Relaxed structures from a DFT study of the etch step (*O)Si(OH)3 + H2O(g) → *OH + Si(OH)4(g) (H2O breaking the last Si-O back bond; once the site has reacted with 2 H2O) on α-cristobalite SiO2(101) with 4.9 NH2 per nm²

They can include metastable forms, forms that only their symmetry keeps from distorting, and reference structures, such as a clean host or a free molecule. Many lattices were held, and may come from another functional. Learned potentials proposed many of the starting structures, and made any amorphous part.

A slab (25 H, 7 N, 56 O and 31 Si atoms), relaxed in r2SCAN+rVV10 with the first 40 atoms held:
119
Lattice="12.8567 0 0 -2.0524 12.6918 0 0 0 25" pbc="T T F"
H 7.08 2.814 6
H 3.353 5.987 6
H -0.375 9.16 6
H 8.755 12.333 6
H 1.73 0.184 6.474
H 10.859 3.357 6.474
H 7.132 6.53 6.474
H 3.405 9.703 6.474
O 5.86 1.102 7.332
O 2.133 4.275 7.332
O 11.262 7.448 7.332
O 7.535 10.621 7.332
Si 6.589 2.542 7.355
Si 2.862 5.715 7.355
Si -0.866 8.888 7.355
Si 8.264 12.061 7.355
Si 2.254 0.295 7.843
O 9.267 0.518 7.774
Si 11.383 3.467 7.843
O 5.539 3.691 7.774
Si 7.656 6.64 7.843
O 1.812 6.864 7.774
Si 3.929 9.813 7.843
O 10.941 10.037 7.774
O 0 2.816 7.898
O 9.129 5.989 7.898
O 5.402 9.162 7.898
O 1.675 12.335 7.898
Si 5.232 0.017 8.345
O 2.383 1.84 8.29
Si 1.505 3.19 8.345
O 11.512 5.013 8.29
Si 10.634 6.363 8.345
O 7.785 8.186 8.29
Si 6.907 9.536 8.345
O 4.058 11.358 8.29
O 7.806 2.577 8.414
O 4.078 5.75 8.414
O 0.351 8.923 8.414
O 9.481 12.096 8.414
Si 9.106 1.722 8.845
Si 5.377 4.893 8.85
Si 1.648 8.066 8.847
O 10.409 2.676 8.865
O 6.683 5.844 8.867
O 2.955 9.016 8.868
Si 10.779 11.238 8.854
O -0.773 12.193 8.866
O 5.289 0.65 9.837
O 1.51 3.812 9.83
O 10.676 6.994 9.825
O 6.922 10.152 9.836
O 8.907 1.15 10.337
O 5.166 4.316 10.345
O 1.42 7.493 10.341
O 10.587 10.674 10.358
Si 4.544 0.425 11.244
O 1.732 11.686 11.217
O 0.053 2.195 11.337
Si 0.866 3.596 11.289
O 9.205 5.397 11.311
Si 10.038 6.786 11.286
O 5.619 8.375 11.276
Si 6.306 9.846 11.3
O 3.482 1.628 11.481
O -0.133 4.821 11.609
O 9.046 8.013 11.6
O 5.157 10.892 11.739
Si 1.984 7.663 11.845
Si 9.413 1.364 11.859
Si 5.7 4.428 11.867
Si -1.746 10.865 11.878
O 7.185 3.804 11.998
O 3.453 7.007 11.957
O 10.853 0.667 12.082
O -0.275 10.225 12.063
H 5.498 11.74 12.071
O 9.592 2.934 12.227
O 2.101 9.221 12.274
Si 1.275 10.61 12.342
O -1.656 12.425 12.297
Si 12.387 1.1 12.415
O 2.057 3.613 12.386
Si 8.702 4.279 12.368
O 5.782 5.959 12.378
O 11.217 6.79 12.392
Si 4.982 7.366 12.367
O 7.5 9.934 12.389
O 5.625 0.482 12.481
H 7.392 0.88 12.71
Si 3.348 2.687 12.715
O 8.332 0.634 12.831
O 4.692 3.592 12.821
Si -0.323 5.928 12.784
Si 8.823 9.099 12.788
O 0.984 6.889 12.861
O 10.109 10.083 12.881
H 3.321 12.529 13.17
N 1.65 11.341 13.845
N 8.917 4.926 13.932
N 5.171 8.076 13.914
N -0.213 1.763 13.969
H 4.885 9.046 13.988
H 1.241 12.253 14.049
H -0.381 2.762 14.083
H 8.737 5.921 14.061
N 3.096 1.869 14.194
N -0.563 5.168 14.291
N 8.587 8.313 14.285
H 2.117 1.813 14.467
H 11.318 5.066 14.557
H 7.617 8.248 14.576
H 8.553 4.403 14.718
H 4.815 7.558 14.707
H 1.64 10.761 14.673
H 12.256 1.263 14.757
H 3.682 2.113 14.978
H 0.006 5.447 15.076
H 9.188 8.553 15.059

A slab (25 H, 7 N, 56 O and 31 Si atoms), relaxed in r2SCAN+rVV10 with the first 40 atoms held:
119
Lattice="12.8567 0 0 -2.0524 12.6918 0 0 0 25" pbc="T T F"
H 7.08 2.814 6
H 3.353 5.987 6
H -0.375 9.16 6
H 8.755 12.333 6
H 1.73 0.184 6.474
H 10.859 3.357 6.474
H 7.132 6.53 6.474
H 3.405 9.703 6.474
O 5.86 1.102 7.332
O 2.133 4.275 7.332
O 11.262 7.448 7.332
O 7.535 10.621 7.332
Si 6.589 2.542 7.355
Si 2.862 5.715 7.355
Si -0.866 8.888 7.355
Si 8.264 12.061 7.355
Si 2.254 0.294 7.843
O 9.266 0.518 7.774
Si 11.383 3.467 7.843
O 5.539 3.691 7.774
Si 7.656 6.64 7.843
O 1.812 6.864 7.774
Si 3.929 9.813 7.843
O 10.942 10.037 7.774
O 0 2.816 7.898
O 9.129 5.989 7.898
O 5.402 9.162 7.898
O 1.675 12.335 7.898
Si 5.232 0.017 8.345
O 2.383 1.84 8.29
Si 1.505 3.19 8.345
O 11.512 5.013 8.29
Si 10.634 6.363 8.345
O 7.785 8.186 8.29
Si 6.907 9.536 8.345
O 4.058 11.358 8.29
O 7.806 2.577 8.414
O 4.078 5.75 8.414
O 0.351 8.923 8.414
O 9.48 12.096 8.414
Si 9.106 1.721 8.847
O 10.409 2.675 8.866
Si 5.377 4.892 8.851
O 6.68 5.849 8.868
Si 1.648 8.065 8.851
O 2.956 9.022 8.874
Si 10.778 11.238 8.85
O -0.771 12.189 8.868
O 5.294 0.643 9.836
O 1.538 3.822 9.826
O 10.675 6.987 9.829
O 6.904 10.159 9.838
O 8.905 1.141 10.336
O 5.174 4.311 10.343
O 1.437 7.495 10.346
O 10.558 10.662 10.342
Si 4.646 0.481 11.309
O 0.141 2.161 11.312
Si 0.918 3.581 11.292
O 9.272 5.329 11.317
Si 10.07 6.737 11.299
O 5.657 8.375 11.31
Si 6.384 9.82 11.325
O 1.98 11.669 11.378
O 3.485 1.592 11.533
H 4.444 10.999 11.55
O -0.104 4.786 11.623
O 9.052 7.939 11.647
Si 9.473 1.317 11.842
Si 2.015 7.653 11.849
Si -1.68 10.829 11.829
Si 5.728 4.411 11.86
O 3.491 7.001 11.934
O -0.191 10.21 11.865
O 5.346 10.95 11.888
O 10.937 0.642 11.954
O 7.214 3.786 11.967
O 9.605 2.869 12.282
O 2.144 9.203 12.299
O -1.598 12.379 12.281
Si 12.453 1.059 12.369
O 2.099 3.613 12.396
Si 8.729 4.228 12.375
O 5.826 5.945 12.37
O 11.259 6.764 12.391
Si 5.013 7.339 12.383
O 7.599 9.938 12.372
Si 1.302 10.596 12.392
O 5.704 0.665 12.504
H 6.649 0.89 12.463
H 6.099 12.384 12.633
O 8.412 0.612 12.85
Si 3.381 2.679 12.75
O 4.722 3.592 12.821
Si -0.283 5.901 12.792
Si 8.903 9.072 12.801
O 1.026 6.86 12.857
O 10.225 10.008 12.857
N -0.205 1.715 13.932
N 8.925 4.888 13.936
N 5.195 8.026 13.939
N 1.381 11.226 13.956
H -0.401 2.706 14.059
H 8.727 5.877 14.069
H 4.828 8.962 14.065
H 1.344 12.232 14.093
N 3.14 1.911 14.246
N -0.524 5.162 14.307
N 8.644 8.354 14.324
H 2.178 1.835 14.56
H 11.364 5.073 14.597
H 7.673 8.29 14.612
H 12.288 1.189 14.715
H 8.583 4.355 14.724
H 4.912 7.452 14.723
H 0.979 10.731 14.737
H 3.79 2.057 15.001
H 0.082 5.392 15.079
H 9.243 8.607 15.095

A slab (25 H, 7 N, 56 O and 31 Si atoms), relaxed in r2SCAN+rVV10 with the first 40 atoms held:
119
Lattice="12.8567 0 0 -2.0524 12.6918 0 0 0 25" pbc="T T F"
H 7.08 2.814 6
H 3.353 5.987 6
H -0.375 9.16 6
H 8.755 12.333 6
H 1.73 0.184 6.474
H 10.859 3.357 6.474
H 7.132 6.53 6.474
H 3.405 9.703 6.474
O 5.86 1.102 7.332
O 2.133 4.275 7.332
O 11.262 7.448 7.332
O 7.535 10.621 7.332
Si 6.589 2.542 7.355
Si 2.862 5.715 7.355
Si -0.866 8.888 7.355
Si 8.264 12.061 7.355
Si 2.254 0.295 7.843
O 9.267 0.518 7.774
Si 11.383 3.467 7.843
O 5.539 3.691 7.774
Si 7.656 6.64 7.843
O 1.812 6.864 7.774
Si 3.929 9.813 7.843
O 10.941 10.037 7.774
O 0 2.816 7.898
O 9.129 5.989 7.898
O 5.402 9.162 7.898
O 1.675 12.335 7.898
Si 5.232 0.017 8.345
O 2.383 1.84 8.29
Si 1.505 3.19 8.345
O 11.512 5.013 8.29
Si 10.634 6.363 8.345
O 7.785 8.186 8.29
Si 6.907 9.536 8.345
O 4.058 11.358 8.29
O 7.806 2.577 8.414
O 4.078 5.75 8.414
O 0.351 8.923 8.414
O 9.481 12.096 8.414
Si 9.106 1.721 8.847
O 10.409 2.676 8.866
Si 5.377 4.892 8.851
O 6.68 5.848 8.867
Si 1.648 8.065 8.852
O 2.956 9.022 8.873
Si 10.778 11.238 8.85
O -0.77 12.189 8.867
O 5.294 0.643 9.836
O 1.537 3.821 9.826
O 10.673 6.986 9.829
O 6.901 10.159 9.837
O 8.904 1.14 10.335
O 5.175 4.309 10.342
O 1.437 7.497 10.348
O 10.565 10.663 10.344
Si 4.65 0.482 11.311
O 0.135 2.159 11.309
Si 0.914 3.577 11.291
O 9.267 5.33 11.32
Si 10.067 6.736 11.299
O 5.655 8.375 11.312
Si 6.38 9.82 11.324
O 2.002 11.661 11.384
O 3.476 1.581 11.534
O -0.108 4.783 11.619
O 9.049 7.94 11.644
H 4.432 10.979 11.553
Si 9.471 1.316 11.841
Si -1.679 10.831 11.833
Si 5.726 4.408 11.86
O 3.489 6.999 11.937
Si 2.013 7.65 11.852
O -0.187 10.218 11.877
O 5.338 10.949 11.881
O 10.933 0.639 11.955
O 7.212 3.784 11.973
O 9.604 2.868 12.28
O 2.142 9.199 12.308
O -1.602 12.38 12.286
Si 12.448 1.061 12.371
O 2.093 3.606 12.395
Si 8.727 4.227 12.378
O 5.826 5.943 12.368
O 11.257 6.762 12.39
Si 5.012 7.336 12.383
O 7.597 9.943 12.369
Si 1.31 10.597 12.399
O 5.702 0.7 12.504
H 6.657 0.88 12.463
H 6.1 12.381 12.634
Si 3.376 2.673 12.748
O 8.407 0.611 12.847
O 4.714 3.592 12.818
Si -0.287 5.896 12.79
Si 8.9 9.073 12.798
O 1.023 6.854 12.858
O 10.223 10.008 12.858
N -0.213 1.723 13.931
N 8.93 4.882 13.939
N 5.197 8.022 13.939
N 1.397 11.232 13.961
H -0.396 2.717 14.051
H 8.746 5.873 14.076
H 4.837 8.962 14.064
H 1.361 12.241 14.088
N 3.136 1.905 14.245
N -0.529 5.147 14.301
N 8.639 8.35 14.319
H 2.173 1.829 14.555
H 11.356 5.051 14.581
H 7.663 8.257 14.581
H 12.268 1.207 14.715
H 8.587 4.351 14.728
H 4.909 7.451 14.723
H 0.971 10.751 14.738
H 3.778 2.07 15.004
H 0.062 5.394 15.08
H 9.2 8.644 15.103
